- HfSbSe4 [C2/m], sheet, 1 layer: HSE06+D3(BJ) (remark: doubtful) WF 5.72 eV
- HfPd$_{4}$Zn$_{5}$ [P4/mmm, tetragonal], (110) face, 4.4 Å thick: HISS WF 4.42 eV